{"formula": "Ru(0001)-(2×2) with 0.25 ML of O in hcp sites", "case": "surface Ru atom (bonded to 9 Ru, and to N of the adsorbate; 1.1 Å below the adsorbate-free surface's top heavy atom; one of 2 alike) beside intact adsorbed Sn(NMe2)4, coverage = 0.99/nm2", "xc": "RPBE ΔSCF on r2SCAN+rVV10 geometries", "remark": "its lab check passed, but had no case like this; at best metastable, as a reacted form is lower; a bond of the surface opens", "Ru 3d5/2 core-level binding energy relative to EF (calibrated against one experimental peak) [eV]": 279.80, "EB(Ru 3d5/2) − EB(substrate Ru 3d5/2) [eV]": -0.20}